bare (111)-oriented gold surface, ordered monolayer of the amine C12H27N (R-NH2 → RNH2*, R = dodecyl), grafting density 5.49 molecules/nm², 2 per simulation cell | rev-vdW-DF2 (remark: this kind of calculation missed its lab check; such changes were mostly too negative; without the herringbone reconstruction; not every molecule is bonded to the surface) | WF shift vs. uncoated substrate -2.14 eV
alpha-quartz SiO<sub>2</sub> (No. 154), complex formed by a K interstitial and Al incorporated on the Si sublattice, charge +1, spin 1/2, about C1 symmetry, nucleus: Al with 4 O at 1.68 to 1.79 Å, part of the defect, 1.79 Å from the atom with the most spin | DFT-HSE06 (remark: HSE06, which gave the structure, may spread the hole too far; the isotropic part lacks core polarization) | principal ²⁷Al hyperfine coupling of smallest magnitude -27.7 MHz | aluminum-27 A-tensor principal value ranked second by magnitude -28.5 MHz | principal ²⁷Al hyperfine coupling of largest magnitude -29.6 MHz
a parallel bilayer of CdI2-type ZnBr2 on HfSe2 in AbC AbC stacking, sites lettered from the bottom, anions in capitals, strained to a common lattice | optB86b-vdW (remark: not checked against measurements) | ΔV (top vacuum − bottom vacuum) 97.5 mV | interlayer shear phonon frequency with the layers treated as rigid 14.5 cm⁻¹ | rigid-layer breathing mode frequency 28.2 cm⁻¹
a-In–Ga–Zn–O with cation ratio In:Ga:Zn = 10:1:1, O atom (bonded to 3 In and 1 Zn; 3.84 Å from the defect) at interstitial H (charge -1; as a hydroxyl; nearest metals In at 2.4 Å, In at 2.7 Å, In at 2.8 Å, Ga at 2.9 Å and In at 3.4 Å) | LAK on r2SCAN geometries (remark: such values missed their lab check; a learned potential made the glass; the structure isn't a minimum in HSE06; it may ionize in a larger cell; metals trap two of the electrons, and in HSE06 such forms are almost never as stable as charge +1; includes a lasting rearrangement of the glass) | ¹⁷O NMR quadrupolar coupling parameter C_Q 3.31 MHz
surface reaction MoO<sub>2</sub>I<sub>2</sub>_ads → MoOI<sub>2</sub>_ads + O_ads on Mo(321) with 10.8 × 10¹⁴ cm⁻² of preadsorbed O, 1.11 nm² of surface per periodic cell | harmonic transition-state theory on RPBE//rev-vdW-DF2 (remark: the layer rearranges into a higher form than its reference, and a lower one may exist; it may split as it lands; the barrier may be far too high, as the path may not begin at the reactant's lowest pose; the saddle has no imaginary mode on a rigid slab; may be too fast, as any rise to the separated fragments isn't counted) | log10 of the forward rate constant in s⁻¹ at 200 °C 6.5 | log10 of the forward rate constant in s⁻¹ at 300 °C 7.7 | log10 of the forward rate constant in s⁻¹ at 400 °C 8.5
Cu(111) with no preadsorbed species, band of the symmetric Mo-Cl stretch of Cl bonded to Cu and Mo (one mode per cell) at the reacting site after the step MoOCl4 → MoOCl3* + Cl*, cell covering 0.9 square nanometres | rev-vdW-DF2 (remark: such values missed their lab check in r2SCAN+rVV10; the product may have lower forms) | band position (harmonic approximation) 306 cm⁻¹
antipolar orthorhombic (Pbca) ZrO2 with La on 6.25% of the cation sites and W on 3.12% of the cation sites, stress-free, one quasi-random Zr29La2WO64 cell | DFT-r2SCAN (remark: not checked against measurements) | energy relative to the polar orthorhombic Pca2_1 phase -9.0 meV per formula unit
amorphous InGaZnO<sub>4</sub> surface with OH at an areal density of 6.9 nm⁻², C atom (in C5H14NOSn; bonded to 3 H and C; one of 2 alike) of the adsorbed product of the step O-Sn(iPr)(NMe2)2* + H2O → O-Sn(iPr)(NMe2)(OH)* + HNMe2 (earlier: Sn(iPr)(NMe2)3 binds at O-H and loses NMe2 as HNMe2), surface coverage 0.86 nm⁻² | PBEsol ΔSCF on r2SCAN+rVV10 geometries (remark: not checked against measurements; one small patch, and a learned potential made the glass; the surface is metastable, as it has a lower form; the product may have lower forms) | core-level C 1s binding-energy shift (relative to C bonded to 3 H and C in gaseous Sn(iPr)(NMe2)3) -0.54 eV